Computed values

Compound  Symmetry  Functional  Result
CrCoIr$_6$  P4/mmm  DFT-r2SCAN  volume dependence of the magnetic moment, ∂ln m/∂ln V 1.94; bulk modulus 310 GPa
V$_4$O$_7$F$_5$  P1  r2SCAN+U  nearest-neighbour bond length d(V–O) 1.61 Å; nearest-neighbour bond length d(V–F) 1.88 Å
PuH$_2$Br  R-3m  DFT-HSE06  computed minimum direct band gap 3.22 eV
Ni2PtUO8  Cmmm  DFT-r2SCAN  ⟨μ$_{spin}$(Ni)⟩ including induced moments 2 μB